DFT results

Crystal; Symmetry; Method; Remark; Result
Al3InP3Sb; No. 156; DFT-LDA; doubtful: the gap is so narrow that the bands may be inverted; directionally averaged hole effective mass (harmonic mean) 0.258 m₀
LiAlTe2O8; C2/m; MS-PBEl; doubtful; directionally averaged hole effective mass (harmonic mean) 3.340 m₀
Ba3Lu4O9; No. 155; vdW-DF-cx; -; directionally averaged hole effective mass (harmonic mean) 0.959 m₀
AsBa2I; No. 166; SG4; doubtful; directionally averaged hole effective mass (harmonic mean) 1.110 m₀
CdHfMg5O8; No. 71; HLE16; doubtful; directionally averaged hole effective mass (harmonic mean) 2.081 m₀
BaPbSSe; No. 160; mTASK; doubtful; directionally averaged hole effective mass (harmonic mean) 0.420 m₀
AlNbO4; No. 65; MVS; -; directionally averaged hole effective mass (harmonic mean) 1.623 m₀
FrCsIn2S4; C2; r2SCAN+D3(BJ); -; "directionally averaged hole effective mass (harmonic mean) 1.393 m₀; maximum phonon frequency at Γ (simulation cell) 346.1 cm⁻¹"
BiF5Pb; No. 15; DFT (PBEsol); doubtful; directionally averaged hole effective mass (harmonic mean) 0.599 m₀
CaSnTe2; R-3m; rSCAN; -; directionally averaged hole effective mass (harmonic mean) 0.242 m₀
Al4As4SZn; No. 160; DFT (PBEsol); -; directionally averaged hole effective mass (harmonic mean) 0.291 m₀
CdCsP; No. 129; r2SCAN meta-GGA; doubtful; directionally averaged hole effective mass (harmonic mean) 0.545 m₀
C3Sn2Zr; No. 44; DFT (PBEsol); -; "directionally averaged hole effective mass (harmonic mean) 0.593 m₀; Voigt–Reuss–Hill shear modulus 50.93 GPa; Young's modulus E in the Hill approximation 135.9 GPa; Poisson's ratio (Hill) 0.334; aggregate compressional wave velocity VP 5.713 km/s"
HfO6Sc2Zn; No. 148; DFT (PBEsol); -; "directionally averaged hole effective mass (harmonic mean) 1.223 m₀; Voigt–Reuss–Hill shear modulus 56.56 GPa; Young's modulus E in the Hill approximation 148.4 GPa; stiffness matrix element C11 338.7 GPa; stiffness matrix element C12 123.9 GPa"
KNa3S2; No. 115; HLE16; doubtful; directionally averaged hole effective mass (harmonic mean) 6.526 m₀
PtSeO4; I-4; SCAN; -; directionally averaged hole effective mass (harmonic mean) 2.443 m₀
Mg4STe3; No. 38; r2SCAN meta-GGA; -; directionally averaged hole effective mass (harmonic mean) 0.493 m₀
F6RhTl; No. 148; rev-vdW-DF2; doubtful; directionally averaged hole effective mass (harmonic mean) 5.354 m₀
Cs4CuKO2Se; No. 123; DFT (PBEsol); doubtful; directionally averaged hole effective mass (harmonic mean) 2.013 m₀
Lu2MgO6Si; No. 87; r2SCAN meta-GGA; -; directionally averaged hole effective mass (harmonic mean) 2.139 m₀
CdNa2Se4Sn; No. 82; optB88-vdW; -; directionally averaged hole effective mass (harmonic mean) 0.498 m₀
As2STe2; No. 166; rVV10; doubtful; directionally averaged hole effective mass (harmonic mean) 0.275 m₀
KNa2S2SbSe2; No. 42; DFT (PBEsol); -; "directionally averaged hole effective mass (harmonic mean) 1.084 m₀; Voigt–Reuss–Hill shear modulus 11.29 GPa; Young's modulus E in the Hill approximation 27.93 GPa; maximum phonon frequency at Γ (simulation cell) 368.0 cm⁻¹; Poisson's ratio (Hill) 0.237; aggregate compressional wave velocity VP 3.108 km/s"
Ge5SSe2Te2; No. 160; r2SCAN meta-GGA; doubtful: the gap is so narrow that the bands may be inverted; directionally averaged hole effective mass (harmonic mean) 0.371 m₀